DFT results

[r2SCAN] 4H-silicon carbide, interstitial Ru diffusion, path: the lowest for long-range travel within one plane, charge 0 (remark: a rival form or path lies close; not checked against measurements): lowest principal value of the saddle's elastic dipole less the ground state's orientation average (positive if it expands the crystal) = -9.8 eV, middle principal value of the saddle's elastic dipole less the ground state's orientation average (positive if it expands the crystal) = 1.5 eV, highest principal value of the saddle's elastic dipole less the ground state's orientation average (positive if it expands the crystal) = 26.1 eV
[PBEsol] cubic scandium(III) oxide, interstitial H diffusion, path: the lowest for long-range travel, charge +1 (remark: not checked against measurements): lowest principal value of the saddle's elastic dipole less the ground state's orientation average (positive if it expands the crystal) = -1.4 eV, middle principal value of the saddle's elastic dipole less the ground state's orientation average (positive if it expands the crystal) = 0.1 eV, highest principal value of the saddle's elastic dipole less the ground state's orientation average (positive if it expands the crystal) = 4.4 eV
[HSE06] cubic yttrium(III) oxide [Ia-3, #206], interstitial F diffusion, path: the lowest for long-range travel, charge -1 (remark: a rival form or path lies close; not checked against measurements): lowest principal value of the saddle's elastic dipole less the ground state's orientation average (positive if it expands the crystal) = -2.2 eV, middle principal value of the saddle's elastic dipole less the ground state's orientation average (positive if it expands the crystal) = 2.3 eV, highest principal value of the saddle's elastic dipole less the ground state's orientation average (positive if it expands the crystal) = 7.3 eV
[HSE06] indium(III) phosphide (InP), vacancy-assisted diffusion of substitutional N on P sites, path: the lowest for long-range travel, charge +1 (remark: a rival form or path lies close; the same calculation in r2SCAN missed its lab check): lowest principal value of the saddle's elastic dipole less the ground state's orientation average (positive if it expands the crystal) = -2.7 eV, middle principal value of the saddle's elastic dipole less the ground state's orientation average (positive if it expands the crystal) = 4.3 eV, highest principal value of the saddle's elastic dipole less the ground state's orientation average (positive if it expands the crystal) = 12.8 eV
[RPBE] θ-tantalum mononitride, interstitial C diffusion, path: the lowest for long-range travel (remark: a rival form or path lies close; a doubtful electronic state; not checked against measurements): lowest principal value of the saddle's elastic dipole less the ground state's orientation average (positive if it expands the crystal) = -19.4 eV, middle principal value of the saddle's elastic dipole less the ground state's orientation average (positive if it expands the crystal) = 1.1 eV, highest principal value of the saddle's elastic dipole less the ground state's orientation average (positive if it expands the crystal) = 9.7 eV
[r2SCAN] metallic rhodium (Rh), vacancy-assisted diffusion of substitutional Pt on Rh sites, path: the lowest for long-range travel (remark: a rival form or path lies close; the same calculation in PBEsol missed its lab check): lowest principal value of the saddle's elastic dipole less the ground state's orientation average (positive if it expands the crystal) = -0.7 eV, middle principal value of the saddle's elastic dipole less the ground state's orientation average (positive if it expands the crystal) = 2.7 eV, highest principal value of the saddle's elastic dipole less the ground state's orientation average (positive if it expands the crystal) = 13.8 eV
[DD-r²SCAN] Cu2O [Pn-3m], Zn migration by the interstitial mechanism, path: the lowest for long-range travel, charge 0 (remark: a rival form or path lies close; not checked against measurements): lowest principal value of the saddle's elastic dipole less the ground state's orientation average (positive if it expands the crystal) = -1.8 eV, middle principal value of the saddle's elastic dipole less the ground state's orientation average (positive if it expands the crystal) = 1.7 eV, highest principal value of the saddle's elastic dipole less the ground state's orientation average (positive if it expands the crystal) = 6.4 eV
[HSE06] theta-aluminium oxide, vacancy-assisted diffusion of substitutional F on O sites, path: the lowest for long-range travel along one line, charge +3 (remark: the pair may not be bound; a rival form or path lies close; not checked against measurements): lowest principal value of the saddle's elastic dipole less the ground state's orientation average (positive if it expands the crystal) = -9.0 eV, middle principal value of the saddle's elastic dipole less the ground state's orientation average (positive if it expands the crystal) = 7.0 eV, highest principal value of the saddle's elastic dipole less the ground state's orientation average (positive if it expands the crystal) = 12.0 eV